rev-vdW-DF2 predicts that Si3H8 adsorbed on Ru/Si-terminated CsCl-type RuSi(110) precovered with 1.2 dmbd per nm² (1.7 nm² cell, dmbd: 2,3-dimethylbutadiene) (remark: this method missed its lab check on clean surfaces; an adsorbate has partly split; it may split as it lands) has an adsorption energy (negative if bound) of -3.70 eV.
r2SCAN+rVV10 predicts that C<sub>2</sub>H<sub>6</sub> on O-precovered Mo(110) (half monolayer, threefold hollows, 2×1 periodicity) (associative (non-dissociative) adsorption at 0.89 nm⁻²) (remark: not checked against measurements) has an adsorption energy (negative if bound) of -0.34 eV.
ωB97M-V//r2SCAN+rVV10 gives HF adsorbed on hydroxylated wurtzite ZnO(10-10), with 3.0 terminal OH, 3.0 bridging OH and 3.0 H<sub>2</sub>O per nm² (associative (non-dissociative) adsorption at 0.75 nm⁻²) (remark: not checked against measurements; at best metastable, as a reacted form is lower in r2SCAN+rVV10) an adsorption energy (negative if bound) of -0.73 eV.
RPA@PBEsol//r2SCAN+rVV10 predicts that AlCl3 adsorbed on α-cristobalite SiO2(101) with 4.9 Si-H per nm² (coverage 0.61 per nm², intact) (remark: not checked against measurements; counts from the monomer, though the vapour can be largely dimers) has an adsorption energy (negative if bound) of -0.79 eV.
ωB97M-V//r2SCAN+rVV10 gives HCHO on the 2×1 reconstructed Si(100) surface terminated by one Cl per dimer atom (associative (non-dissociative) adsorption at 0.85 nm⁻²) (remark: not checked against measurements; at best metastable, as a reacted form is lower in r2SCAN+rVV10) an adsorption energy (negative if bound) of -0.17 eV.
RPA@PBEsol//r2SCAN+rVV10 predicts that EtOH adsorbed on amorphous HfO2 with 6.7 OH per nm² (associative (non-dissociative) adsorption at 0.84 nm⁻²) (remark: not checked against measurements; one small patch, and a learned potential made the glass) has an adsorption energy (negative if bound) of -0.91 eV.
r2SCAN+rVV10//rev-vdW-DF2 gives SiH<sub>3</sub>Cl adsorbed on the Co/Si-terminated CoSi<sub>2</sub>(110) surface (remark: the same calculation in rev-vdW-DF2 missed its lab check; some starts fell apart, so it may be short-lived) an adsorption energy (negative if bound) of -0.51 eV and a formation energy (against SiH4(g), HCl(g) and H2(g)) of -1.30 eV.
RPBE-D3//r2SCAN+rVV10 predicts that HfCl4 adsorbed on chlorinated α-Al2O3(0001), with 5.1 terminal Cl and 5.1 bridging OH per nm² (coverage 0.73 per nm², intact) (remark: not checked against measurements) has an adsorption energy (negative if bound) of -0.07 eV.
vdW-DF2 gives MeSO3H adsorbed on W(110), with half a layer of O in threefold hollows (2×1) (associative (non-dissociative) adsorption at 0.88 nm⁻²) (remark: not checked against measurements; at best metastable, as a reacted form is lower in r2SCAN+rVV10) an adsorption energy (negative if bound) of -0.82 eV.
r2SCAN+rVV10 gives benzotriazole adsorbed on bare RuO2(110) (associative (non-dissociative) adsorption at 0.85 nm⁻²) (remark: this method missed its lab check; the slab's magnetism is unchecked; the slab's magnetism is probably much exaggerated; at best metastable, as a reacted form is lower in r2SCAN+rVV10) an adsorption energy (negative if bound) of -2.24 eV.
optB88-vdW//rev-vdW-DF2 gives Si2H6 adsorbed on Si-terminated NiSi2(111) (remark: the same calculation in rev-vdW-DF2 missed its lab check) an adsorption energy (negative if bound) of -0.44 eV and a formation energy (against SiH4(g) and H2(g)) of -0.31 eV.
r2SCAN+rVV10 gives WCl<sub>6</sub> on clean RuAl(110) (associative (non-dissociative) adsorption at 1.00 nm⁻²) (remark: this method missed its lab check; at best metastable, as a reacted form is lower in r2SCAN+rVV10) an adsorption energy (negative if bound) of -2.99 eV.
HSE06-D3//r2SCAN+rVV10 predicts that the NH<sub>2</sub>/Ge(100) adsorption system, bare p(2×2) substrate with buckled dimers (associative (non-dissociative) adsorption at 0.78 nm⁻²) (remark: the same calculation in r2SCAN+rVV10 missed its lab check) has an adsorption energy (negative if bound) of -2.75 eV.
r2SCAN+rVV10//rev-vdW-DF2 gives SiF<sub>3</sub>I on MnP-type RhSi(011), Si-terminated, in the b < a < c axis setting (remark: the same calculation in rev-vdW-DF2 missed its lab check) an adsorption energy (negative if bound) of -0.51 eV and a formation energy (against HF(g), SiH4(g), HI(g) and H2(g)) of -5.24 eV.
r2SCAN+rVV10//rev-vdW-DF2 predicts that CH3CH2CH2CH3 adsorbed on Al/Sc-terminated Al3Sc(111) (remark: the same calculation in rev-vdW-DF2 missed its lab check) has an adsorption energy (negative if bound) of -0.43 eV and a formation energy (against CH4(g) and H2(g)) of 1.79 eV.
rev-vdW-DF2//r2SCAN+rVV10 gives adsorbed N<sub>2</sub> on amorphous InGaZnO<sub>4</sub> at an OH coverage of 6.9 groups per nm² (associative (non-dissociative) adsorption at 0.86 nm⁻²) (remark: not checked against measurements; one small patch, and a learned potential made the glass; the surface is metastable, as it has a lower form) an adsorption energy (negative if bound) of -0.19 eV.
HSE06-D3//r2SCAN+rVV10 gives RuO<sub>4</sub>(ads) on bare monoclinic-phase WO<sub>3</sub>(001) (associative (non-dissociative) adsorption at 0.92 nm⁻²) (remark: not checked against measurements) an adsorption energy (negative if bound) of -0.81 eV.
RPBE-D3//r2SCAN+rVV10 predicts that atomic H adsorbed on fluorinated anatase TiO2(101), with 5.2 terminal F and 5.2 bridging F per nm² (surface concentration 0.86E14 cm-2) (remark: not checked against measurements; a self-trapped state could be lower; the gap nearly closes, so it's sensitive to the cell and method) has an adsorption energy (negative if bound) of -2.25 eV and an adsorption energy (against half a free H2 molecule) of 0.04 eV.
rev-vdW-DF2//r2SCAN+rVV10 gives atomic Cl adsorbed on Si0.5Ge0.5(100)-(2×1), with one Cl on each dimer atom (surface concentration 0.82E14 cm-2) (remark: not checked against measurements; distant slab atoms move, so it may depend on the cell's size; one random arrangement of the alloy; a bond of the surface opens) an adsorption energy (negative if bound) of -1.90 eV and an adsorption energy (against half a free Cl2 molecule) of -0.49 eV.
rev-vdW-DF2 gives GaMe3 adsorbed on bare NiSi(010), in the setting Pnma, whose b is the shortest axis (coverage 0.89 per nm², intact) (remark: not checked against measurements; may include a relaxation of the slab itself; the thin slab distorts; the surface is metastable, as it has a lower form; at best metastable, as a reacted form is lower in r2SCAN+rVV10) an adsorption energy (negative if bound) of -0.89 eV.
rev-vdW-DF2 gives EtSH adsorbed on bare Ti(0001) (coverage 0.84 per nm², intact) (remark: the same calculation in r2SCAN+rVV10 missed its lab check; the program warned about an electronic state; at best metastable, as a reacted form is lower in r2SCAN+rVV10) an adsorption energy (negative if bound) of -1.62 eV.
optB88-vdW//rev-vdW-DF2 predicts that CH<sub>3</sub>OH(ads) on Rh(111) with an initial acetylacetonate coverage of 1.9 per nm² (1.57 nm² cell, acac: acetylacetonate) (remark: the same calculation in rev-vdW-DF2 missed its lab check on clean surfaces) has an adsorption energy (negative if bound) of -1.04 eV.
r2SCAN+rVV10//rev-vdW-DF2 predicts that HCN* on Si-terminated PtSi(011) (setting with b < a < c) (remark: the same calculation in rev-vdW-DF2 missed its lab check) has an adsorption energy (negative if bound) of -1.40 eV and a formation energy (against CH4(g), NH3(g) and H2(g)) of 2.19 eV.
rev-vdW-DF2 gives adsorbed SiCl<sub>2</sub> on the Si-terminated (111) surface of C54-phase TiSi<sub>2</sub> at a preadsorbed Si coverage of 8.8 atoms nm⁻² (surface cell area 1.36 nm²) (remark: this method missed its lab check on clean surfaces) an adsorption energy (negative if bound) of -1.83 eV and a change in adsorption energy from the clean surface (positive if weaker) of 0.13 eV.
r2SCAN+rVV10 gives MeOH adsorbed on bare Ir(111) (coverage 0.98 per nm², intact) (remark: this method missed its lab check) an adsorption energy (negative if bound) of -0.85 eV.
rev-vdW-DF2 gives MoOCl<sub>4</sub> on clean TiN(100) (associative (non-dissociative) adsorption at 0.86 nm⁻²) (remark: the same calculation in r2SCAN+rVV10 missed its lab check; partly dissociated, with a bond stretched by over 18%) an adsorption energy (negative if bound) of -5.09 eV.
rev-vdW-DF2 predicts that ZrF4 adsorbed on Si-terminated ZrSi2(021) (axes c < a < b) (remark: this method missed its lab check) has an adsorption energy (negative if bound) of -1.19 eV and a formation energy (against Zr(s), HF(g) and H2(g)) of -7.59 eV.
r2SCAN+rVV10 gives SiH2(NEt2)2 adsorbed on hydroxylated hexagonal La2O3(0001), with 10.0 OH per nm² (associative (non-dissociative) adsorption at 0.83 nm⁻²) (remark: not checked against measurements; one of several forms of this termination; the surface is metastable, as it has a lower form; a bond of the surface opens) an adsorption energy (negative if bound) of -1.45 eV.
vdW-DF2 predicts that SiH(NMe2)3 adsorbed on θ-TaN(0001), with a full layer of NH in the places of the next N (associative (non-dissociative) adsorption at 1.12 nm⁻²) (remark: not checked against measurements; an idealized termination) has an adsorption energy (negative if bound) of -0.65 eV.
RPA+rSE@PBEsol//r2SCAN+rVV10 predicts that SiMe3(NMe2) adsorbed on a free monolayer of MoS2 (associative (non-dissociative) adsorption at 0.72 nm⁻²) (remark: not checked against measurements) has an adsorption energy (negative if bound) of -0.56 eV.
ωB97M-V//r2SCAN+rVV10 gives SiH3(NMe2) adsorbed on bare GaAs(110) (associative (non-dissociative) adsorption at 0.74 nm⁻²) (remark: the same calculation in r2SCAN+rVV10 missed its lab check) an adsorption energy (negative if bound) of -1.08 eV.
CCSD(T)-corrected RPA+rSE//r2SCAN+rVV10 predicts that the β-Si<sub>3</sub>N<sub>4</sub>(0001) surface bearing 6.0 OH and 6.0 NH per nm², with adsorbed NH<sub>3</sub> (associative (non-dissociative) adsorption at 0.67 nm⁻²) (remark: not checked against measurements; the surface is metastable, as it has a lower form) has an adsorption energy (negative if bound) of -0.59 eV.